At the PBE+D3(BJ) level, trigonal PdSTe [#156] (keeping the HfSTe lattice) shows an in-plane ρ0 × λ (⊥ c) of 66.95 10⁻¹⁶ Ω m² and a c-axis resistivity–mean free path product of 48.57 10⁻¹⁶ Ω m². At the DFT-PBEsol level, Ir2CoNiAl4 [P4/mmm] shows a V/N of 12.6 Å^3/atom. At the DFT-PBEsol level, tetragonal In2GaP3 [#119] (-3% (001) biaxial strain) shows a strain energy of 14.53 meV/atom and a mean biaxial stress (tension positive) of -3.367 GPa. According to PBE+U, orthorhombic Na5NiO4 [#31] has a maximum site-projected spin moment of 2.020 Bohr magnetons. At the DFT-r2SCAN level, Zr2SiN4 [Fd-3m] shows an average DOS within approximately ±0.4 eV of the Fermi level of 0.245 states/eV per atom, a Voigt–Reuss–Hill shear modulus of 142.9 GPa, a Hill-averaged Young's modulus of 358.1 GPa, an elastic modulus C11 of 432.8 GPa, an elastic modulus C12 of 145.7 GPa and an elastic modulus C44 of 142.5 GPa. According to DFT-PBE, tetragonal BaPd2Bi2 [#123] has a theoretical band-gap energy of 0.00 eV. At the CHGNet 0.3.0 (machine-learned potential) level, Hf2Ti3N5 [Immm] (+1.6% biaxial strain in the (001) plane) shows a V/N of 10.6 Å^3/atom. At the DFT-PBE level, Cd2SSe [P3m1] (+3% biaxial strain in the (11-20) plane, other dimensions held) shows a lowest ω_opt(Γ) (< 0 if imaginary) of 39.23 1/cm. At the PET-OMat-S+D3(BJ) (machine-learned potential) level, MgPbN2 [R-3m] shows a lowest ω_opt(Γ) (< 0 if imaginary) of 168.3 1/cm. At the DFT-PBEsol level, HfTiO4 [Pc] (-2.4% biaxial strain in the (001) plane) shows a lattice parameter a of 4.814 Å, a cell length b of 4.827 Å, a cell length c of 5.423 Å, a mass density of 7.687 g/cm3, a mean nearest-neighbour distance of 1.891 Å and a smallest first-neighbour distance of hafnium of 2.017 Å. Measurements on unstrained HfTiO4 (Pbcn) find a density of 7.21 g/cm³. According to PBE+D4, monoclinic ZnSiO3 [#8] (remark: doubtful) has a directional harmonic mean hole mass ⟨1/mh*⟩⁻¹ of 1.463 m₀. At the DFT (LDA) level, trigonal Zr2VCN2 [#164] (keeping the Ti2VCN2 lattice) (remark: doubtful) shows an average DOS within approximately ±0.2 eV of the Fermi level of 0.334 states/eV per atom. At the DFT-PBE level, monoclinic Ir4SiGe3 [#8] (keeping the Co4SiGe3 lattice) shows an average DOS within approximately ±0.2 eV of the Fermi level of 0.346 states/eV per atom. According to MACE-MPA-0 (machine-learned potential), tetragonal LaB12Sn [#123] has a V/N of 10.4 Å^3/atom. According to DFT-PBE, rhombohedral Al4Ga3As7 [#160] (ordering with R3m symmetry, 43% of pairs unlike) has a theoretical band-gap energy of 0.77 eV. At the PET-OMAD-S (machine-learned potential) level, trigonal SiPdGe [#157] shows a Voigt–Reuss–Hill shear modulus of 37.89 GPa, a Hill-averaged Young's modulus of 101.9 GPa, an isotropic Poisson ratio (VRH) of 0.345, a longitudinal sound velocity vl (polycrystalline) of 4.731 km s⁻¹, a transverse acoustic velocity vT in polycrystalline form of 2.303 km s⁻¹ and a Debye temperature derived from elastic moduli of 305.4 K. At the DFT (LDA) level, rhombohedral Zn2SeTe [#160] shows a theoretical minimum direct band gap of 0.527 eV. In experiments on ZnSe0.5Te0.5 (alloy, F-43m), the band gap is 2.3 eV. At the DFT-r2SCAN level, a 2D sheet of ZrHfP2Cl2 shows a theoretical minimum direct band gap of 2.411 eV. At the PET-OMat-S (machine-learned potential) level, a 2D sheet of ScSbSe2Te shows a lowest ω_opt(Γ) (< 0 if imaginary) of 50.82 1/cm. According to DFT-r2SCAN, orthorhombic Cd2HfO4 [#55] (remark: without LO-TO splitting) has a maximum zone-center phonon frequency (no LO-TO splitting) of 656 1/cm. At the optB88-vdW level, zinc-blende CdS [#216] shows a Voigt–Reuss–Hill shear modulus of 15.33 GPa, a Hill-averaged Young's modulus of 42.10 GPa, an elastic modulus C11 of 66.35 GPa, an elastic modulus C12 of 49.98 GPa and an elastic modulus C44 of 23.29 GPa. When CdS (P63mc) is measured, the shear modulus is 15 GPa and the Young's modulus is 45 GPa. According to DFT (LDA), monoclinic PdNi3Ge2Si2 [#6] (+1.6% (100) biaxial strain) (remark: doubtful) has a strain energy of 5.412 meV/atom. According to PBE+U, La2TiBiO6 [R3] (at 2 GPa) has a maximum site-projected spin moment of 0.426 Bohr magnetons. At the DFT-PBE level, cubic Zr3SiO8 [#215] (+1.2% [110] uniaxial strain) shows a theoretical band-gap energy of 3.82 eV.